Calculated properties

the reaction MoCl5* → MoCl4* + Cl* on Si-terminated Mo3Si(110) precovered with 7.4 Cl per nm², 1.35 nm² cell by optB88-vdW//rev-vdW-DF2 (remark: the same calculation in rev-vdW-DF2 missed its lab check on clean surfaces' barriers; the layer rearranges into a higher form than its reference, and a lower one may exist; it binds differently on the clean surface) → energy of the transition state less that on the clean surface, both relative to the gas 3.65 eV
SiH4* dissociation into SiH3* + H* on the Mo(321) surface at an acac coverage of 1.8 nm⁻², 1.67 nm² cell, acac: acetylacetonate by r²SCAN+rVV10//rev-vdW-DF2 (remark: the same calculation in rev-vdW-DF2 missed its lab check on clean surfaces' barriers; the layer has a lower arrangement that the search missed; the clean surface's value is doubtful; the clean surface's cell may differ in width) → energy of the transition state less that on the clean surface, both relative to the gas 0.61 eV
the reaction (CH3)2NNH2* → N(CH3)2* + NH2* on Ru(0001) precovered with 1.9 (Cp) per nm², 1.59 nm² cell by r²SCAN+rVV10//rev-vdW-DF2 (remark: the same calculation in rev-vdW-DF2 missed its lab check on clean surfaces' barriers; the clean surface's cell may differ in width) → energy of the transition state less that on the clean surface, both relative to the gas 0.59 eV
N2O* dissociation into N2* + O* on the Rh(111) surface at an acac coverage of 1.9 nm⁻², 1.57 nm² cell, acac: acetylacetonate by optB88-vdW//rev-vdW-DF2 (remark: the same calculation in rev-vdW-DF2 missed its lab check on clean surfaces' barriers; the clean surface's cell may differ in width) → energy of the transition state less that on the clean surface, both relative to the gas -0.18 eV
reaction Ti(N(CH3)2)4* → Ti(CH3NCH2)(N(CH3)2)3* + H* on Si-terminated C54-TiSi2(111) precovered with 8.8 Si per nm², cell cross-section 1.82 nm^2 by rev-vdW-DF2 (remark: this method missed its lab check on clean surfaces' barriers; the search may have missed a lower arrangement of the layer; the clean surface was searched harder than the layer; it binds differently on the clean surface) → energy of the transition state less that on the clean surface, both relative to the gas 0.06 eV
reaction H2* + Cl* → HCl* + H* on Si-terminated PtSi(011) (axes b < a < c) precovered with 6.3 Cl per nm², cell cross-section 1.58 nm^2 by rev-vdW-DF2 (remark: this method missed its lab check on clean surfaces' barriers) → energy of the transition state less that on the clean surface, both relative to the gas 1.01 eV
reaction Cu(hfac)(cod)* → Cu(hfac)* + cod* on Al-terminated θ-CuAl2(001) precovered with 15.9 Al per nm², 1.83 nm² cell, cod: 1,5-cyclooctadiene, hfac: hexafluoroacetylacetonate by rev-vdW-DF2 (remark: this method missed its lab check on clean surfaces' barriers; the saddle has no imaginary mode on a rigid slab; the surface itself rearranges; it binds differently on the clean surface) → energy of the transition state less that on the clean surface, both relative to the gas -0.03 eV
splitting of surface-bound SiHCl3 into surface-bound SiCl3 and H on the Co/Si-terminated (100) face of CoSi already carrying 4.3 PF3 adsorbates per square nanometer, cell cross-section 1.17 nm^2 by rev-vdW-DF2 (remark: this method missed its lab check on clean surfaces' barriers; it binds differently on the clean surface; the clean surface's value is doubtful) → energy of the transition state less that on the clean surface, both relative to the gas 0.70 eV
the reaction AlH(CH3)2* → Al(CH3)2* + H* on Al-terminated RuAl(100) precovered with 2.5 acac per nm², 1.61 nm² cell, acac: acetylacetonate by RPBE//rev-vdW-DF2 (remark: the barrier may be too high, as the path starts above the reactants' lowest state; the layer rearranges into a higher form than its reference, and a lower one may exist; the clean surface's cell may differ in width) → energy of the transition state less that on the clean surface, both relative to the gas 1.35 eV
I loss from adsorbed AlI3 to give AlI2* and I* on the Al/Ir termination of IrAl(110) in the presence of preadsorbed Ir (15.6 atoms nm⁻²), cell cross-section 1.02 nm^2 by r²SCAN+rVV10//rev-vdW-DF2 (remark: the same calculation in rev-vdW-DF2 missed its lab check on clean surfaces' barriers; the clean surface's value is doubtful) → energy of the transition state less that on the clean surface, both relative to the gas -0.25 eV
the reaction Ir(EtCp)(chd)* + O* → Ir(cyclo[CH2CHCHCHCHCH])(EtCp)* + OH* on Ir(111) precovered with 5.0 O per nm², 1.61 nm² cell, chd: 1,3-cyclohexadiene by optB88-vdW//rev-vdW-DF2 (remark: the same calculation in rev-vdW-DF2 missed its lab check on clean surfaces' barriers; the clean surface's cell may differ in width) → energy of the transition state less that on the clean surface, both relative to the gas 0.11 eV
reaction SiH2Cl2* → SiHCl2* + H* on Si-terminated TaSi2(10-12) precovered with 3.9 N(CH3)2 per nm², cell cross-section 1.53 nm^2 by rev-vdW-DF2 (remark: this method missed its lab check on clean surfaces' barriers; the layer rearranges into a higher form than its reference, and a lower one may exist; getting through the layer probably has a higher barrier; it binds differently on the clean surface) → energy of the transition state less that on the clean surface, both relative to the gas 0.68 eV
splitting of surface-bound SiH3N(CH3)2 into surface-bound SiH2N(CH3)2 and H on the Ni/Si-terminated (111) face of NiSi already carrying 3.5 N(CH3)2 adsorbates per square nanometer, cell cross-section 1.16 nm^2 by rev-vdW-DF2 (remark: this method missed its lab check on clean surfaces' barriers; the barrier may be far too high, as the path may not begin at the reactant's lowest pose; getting through the layer probably has a higher barrier; it binds differently on the clean surface; the clean surface's value is doubtful) → energy of the transition state less that on the clean surface, both relative to the gas 1.23 eV
the reaction SiH3Cl* → SiH3* + Cl* on Si-terminated tetragonal WSi2(112) precovered with 6.4 Br per nm², 1.24 nm² cell by rev-vdW-DF2 (remark: this method missed its lab check on clean surfaces' barriers; the layer has a lower arrangement that the search missed; the surface itself rearranges; the layer rearranges into a higher form than its reference, and a lower one may exist; it binds differently on the clean surface) → energy of the transition state less that on the clean surface, both relative to the gas 1.44 eV
the reaction Ta(CH3)3Cl2* → Ta(CH3)3Cl* + Cl* on Al-terminated Al3Ta(110) precovered with 17.2 Al per nm², 1.4 nm² cell by r²SCAN+rVV10//rev-vdW-DF2 (remark: the same calculation in rev-vdW-DF2 missed its lab check on clean surfaces' barriers; it binds differently on the clean surface) → energy of the transition state less that on the clean surface, both relative to the gas 0.10 eV
reaction TiCpCl3* → TiCpCl2* + Cl* on Al-terminated γ-TiAl(110) precovered with 17.5 Al per nm², cell cross-section 1.37 nm^2 by optB88-vdW//rev-vdW-DF2 (remark: the same calculation in rev-vdW-DF2 missed its lab check on clean surfaces' barriers; it binds differently on the clean surface; the clean surface's value is doubtful) → energy of the transition state less that on the clean surface, both relative to the gas -0.36 eV
the reaction SiH2I2* → SiH2I* + I* on Si-terminated NbSi2(10-12) precovered with 3.9 N(CH3)2 per nm², 1.53 nm² cell by RPBE//rev-vdW-DF2 (remark: the layer rearranges into a higher form than its reference, and a lower one may exist; only an estimate, as no saddle converged; it binds differently on the clean surface) → energy of the transition state less that on the clean surface, both relative to the gas 2.82 eV
H transfer to the surface (SiH3CH3* → SiH2CH3* + H*) on the Si-terminated NiSi2(111) slab with a preadsorbed Cl layer of 9.5 atoms nm⁻², cell cross-section 1.15 nm^2 by optB88-vdW//rev-vdW-DF2 (remark: the same calculation in rev-vdW-DF2 missed its lab check on clean surfaces' barriers; the surface itself rearranges; the layer rearranges into a higher form than its reference, and a lower one may exist; it binds differently on the clean surface) → energy of the transition state less that on the clean surface, both relative to the gas 0.98 eV